Calculated properties

crystal  space group  case  method  remark  result
Al(N(CH3)2)(Me-amd) adsorbed on Al-terminated θ-CuAl2(001)  -  Me-amd: N,N'-dimethylacetamidinate  rev-vdW-DF2  -  shortest bond from adsorbate Al to surface Al 2.54 Å; shortest bond from adsorbate Al to surface Cu 2.54 Å; shortest bond from adsorbate N to surface Al 1.96 Å; shortest bond from adsorbate C to surface Al 2.10 Å; longest Al-N bond length within the adsorbate 1.95 Å; longest C-N bond length within the adsorbate 1.55 Å
wurtzite-type Al0.75Sc0.25N with gallium substituted on 16.7% of the cation sites  -  (0001) film at +2% biaxial strain, one quasi-random Al28Sc12Ga8N48 cell, lowest unconstrained path found for polarization reversal in 48 formula units  r²SCAN  not checked against measurements  switching barrier 62.4 meV per formula unit
reaction Ru(CH3C(CH2)C(CH2)CH2)* → Ru* + CH3C(CH2)C(CH2)CH2* on Ru/Si-terminated CsCl-type RuSi(110)  -  -  harmonic transition-state theory on RPBE//rev-vdW-DF2  a much lower path may exist; DFT didn't follow the whole path  log10 of the forward rate constant in s⁻¹ (200 °C) -17.0; log10 of the forward rate constant in s⁻¹ (300 °C) -11.6; log10 of the forward rate constant in s⁻¹ (400 °C) -7.8; log10 of the backward rate constant in s⁻¹ (300 °C, per site at unit coverages) 1.6
gas-phase reaction MoCl5 + HOSiH2OSiH2OH → Mo(OSiH2OSiH2OH)Cl4 + HCl  -  path: proton relay through the neighboring OH; second reactant: a molecular model of a pair of neighbouring silanols; surface modeled: silica  transition-state theory with Eckart tunneling on PW6B95-D3(BJ)//ωB97X-D3(BJ)  not checked against measurements; the direct proton transfer may be lower; overstated, as the saddle lies below the reactants  log10 of the rate constant in cm³ molecule⁻¹ s⁻¹ (100 °C, high-pressure limit) -15.7; log10 of the rate constant in cm³ molecule⁻¹ s⁻¹ (200 °C, high-pressure limit) -16.0; log10 of the rate constant in cm³ molecule⁻¹ s⁻¹ (300 °C, high-pressure limit) -16.2; log10 of the rate constant in cm³ molecule⁻¹ s⁻¹ (400 °C, high-pressure limit) -16.3
the (011) twin boundary in monoclinic HfO2  -  -  GGA-PBEsol  not checked against measurements; the cut leaves faces that lie above the crystal's plain ones; may depend on the cell's size  work of separation 2.86 J/m²
amorphous 4:2:3 indium-gallium-zinc oxide  -  O atom (bonded to 2 In and 2 Zn; to 2 In and 1 Zn without the defect; 3.08 Å from the defect) at interstitial H (charge -1; as H on metal; nearest metals In at 2.0 Å, In at 2.0 Å, In at 2.3 Å, Zn at 3.0 Å and Zn at 3.0 Å)  r²SCAN  not checked against measurements; a learned potential made the glass; usually not the lowest form at this charge; includes a lasting rearrangement of the glass; without the cell's charged background, about 0.2 eV higher per unit of positive charge; with the core hole its sign may differ  initial-state O 1s binding-energy shift (relative to its element's mean in the defect-free film) 0.09 eV; initial-state O 1s binding-energy shift (relative to the same atom without the defect) 0.28 eV
Zr9Pt11  I4/m, No. 87  r2SCAN structure  LAK  -  ballistic conductance per area (across the (001) plane) 0.355 ×10¹⁵ S/m²; ballistic conductance per area (across the (100) plane) 0.301 ×10¹⁵ S/m²; ballistic conductance per area (across the (110) plane) 0.296 ×10¹⁵ S/m²; ballistic conductance per area (across the (101) plane) 0.339 ×10¹⁵ S/m²; ballistic conductance per area (across the (111) plane) 0.330 ×10¹⁵ S/m²
SiO2 on (001) silicon (model 3)  -  Si atom (bonded to 2 O at 1.65 to 1.66 Å and 2 Si at 2.32 to 2.35 Å; 0.7 Å from the defect's centre; 0.9 Å into the Si from the interface) at a regular Si-Si bond with added H (charge -1; 0.5 Å into the Si from the interface) in a stack  PBEsol ΔSCF on HSE06 geometries  atoms' shifts narrowly missed their lab check; one small model of the interface; the passivant doesn't stay bonded at the defect; the named bond stays whole, and another breaks; the frozen core made Si's shifts 12% too large in test molecules  core-level Si 2p binding-energy shift (relative to the mean line inside the Si without the defect) 1.18 eV; initial-state part of the Si 2p shift (relative to the mean line inside the Si without the defect) 0.51 eV; final-state (screening) part of the Si 2p shift (relative to the mean line inside the Si without the defect) 0.67 eV
gaseous ZnEt(NHMe)  -  name: ethyl(methylamido)zinc  binary-encounter-Bethe (BEB) theory on Hartree-Fock orbitals with an ωB97M-V threshold  not checked against measurements  electron-impact ionization rate coefficient (Maxwellian electrons, kT = 2 eV) 5.4e-16 m³/s; electron-impact ionization rate coefficient (Maxwellian electrons, kT = 3 eV) 3.5e-15 m³/s; electron-impact ionization rate coefficient (Maxwellian electrons, kT = 5 eV) 2e-14 m³/s; electron-impact ionization rate coefficient (Maxwellian electrons, kT = 10 eV) 9.7e-14 m³/s
gas-phase reaction Mo(CO)5 + SiF(OH)(OSiH3)2 → MoH(OSiF(OSiH3)2)(CO)5  -  second reactant: a molecular model of a silanol beside a fluoride; surface modeled: silica  PW6B95-D3(BJ)//ωB97X-D3(BJ)  not checked against measurements; the product's new H bridges the metal and a ligand's carbon  reaction enthalpy at 298 K 18.2 kJ/mol
the gas-phase dissociation HfCp(NH2)2 → HfCp(NH2) + NH2  -  -  B2GP-PLYP-D3(BJ)//ωB97X-D3(BJ)  not checked against measurements  bond dissociation energy at 0 K 4.47 eV
fivefold-coordinated site on ScF3(100)  -  ligand transfer F* + Si(CH3)4 → CH3* + SiF(CH3)3, which hands CH3 to a top Sc atom (originally bonded to 5 F), 1.62 nm² cell  rev-vdW-DF2//r²SCAN+rVV10  not checked against measurements  adsorption energy before reaction (negative if bound) -0.69 eV; reaction energy (from the separated reactants to the adsorbed products, before desorption) 0.33 eV; reaction energy (from the separated reactants to the separated products, in the surface's lowest form found) 1.35 eV